crystal	symmetry	system	theory	remark	result
lanthanum rhodium antimonide (LaRhSb2)	P4/nmm	(100) slab, 13.1-Å-thick slab	DFT-r2SCAN	-	density of states within about 0.2 eV of the Fermi level 0.621 states/eV per atom
intermetallic NiFe	-	(110)-oriented film, film thickness ~9 Å, {100}-oriented with respect to the parent cubic axes, Co in place of the outermost Fe	vdW-DF-cx	-	density of states within about 0.2 eV of the Fermi level 1.028 states/eV per atom; spin polarisation near the Fermi level -73.45 %; largest spin moment on one atom 2.580 μB
Mo	-	(001) film, about 8 Å thick, with Nb for the outermost Mo	DFT-PBEsol	-	density of states within about 0.2 eV of the Fermi level 1.080 states/eV per atom
Sc4PdGa3	P4/mmm	-	r2SCAN+SOC	-	density of states within about 0.2 eV of the Fermi level 0.389 states/eV per atom
zirconium chromium germanide (ZrCrGe)	P-62m	(10-10) slab, 11.7-Å-thick slab	DFT-r2SCAN	-	density of states within about 0.2 eV of the Fermi level 0.586 states/eV per atom; spin polarisation near the Fermi level -10.22 %; largest spin moment on one atom 3.294 μB
intermetallic Au3Ga2Al	-	(001)-oriented film, ~10 Å thick ({001} of the parent tetragonal lattice)	r2SCAN-L	doubtful	density of states within about 0.2 eV of the Fermi level 0.250 states/eV per atom
intermetallic Cu4Zn5	I4/mmm	-	DFT-r2SCAN	-	density of states within about 0.2 eV of the Fermi level 0.204 states/eV per atom
intermetallic Mg8Ag2In(010) surface	Imm2	14.2-Å-thick slab	DFT-r2SCAN	doubtful	density of states within about 0.2 eV of the Fermi level 0.421 states/eV per atom
intermetallic Nb3MoRu	Cmcm	-	optPBE-vdW	-	density of states within about 0.2 eV of the Fermi level 0.480 states/eV per atom
4H hexagonal silver(10-11) surface	-	11.4-Å-thick slab	DFT-PBEsol	-	density of states within about 0.2 eV of the Fermi level 0.300 states/eV per atom
niobium vanadium nitride (NbVN2)	Imm2	-	DFT-PBEsol	-	density of states within about 0.2 eV of the Fermi level 0.160 states/eV per atom; mean Fermi velocity 2.642 10⁵ m/s
intermetallic BaZnGa(010) surface	Pnma	7.3-Å-thick slab	r2SCAN+D4+SOC	-	density of states within about 0.2 eV of the Fermi level 0.744 states/eV per atom
intermetallic Y4PdAg2Ga	R-3m	-	HISS	-	density of states within about 0.2 eV of the Fermi level 0.555 states/eV per atom
intermetallic Rh2Pd(100) surface	I4/mmm	8.1-Å-thick slab	DFT-r2SCAN	-	density of states within about 0.2 eV of the Fermi level 1.745 states/eV per atom
intermetallic SrMgPd2Ga	I-4m2	-	DFT-PBEsol	-	density of states within about 0.2 eV of the Fermi level 0.454 states/eV per atom; shear modulus (Hill average) 22.47 GPa; Young's modulus (Hill average) 61.14 GPa; elastic constant C11 96.86 GPa; elastic constant C12 48.87 GPa; elastic constant C13 67.07 GPa
Ta2NbWC2	P3m1	(11-20) surface, 9.3 Å film	DFT-PBEsol	-	density of states within about 0.2 eV of the Fermi level 0.688 states/eV per atom